Calculated properties

Rb4PdAs2S8 [P-1] by r²SCAN+rVV10 -> energy above hull (E_hull) 0.0 meV atom⁻¹, cohesive energy Ec 3.42 eV atom⁻¹, volumetric mass density 3.35 g/cm³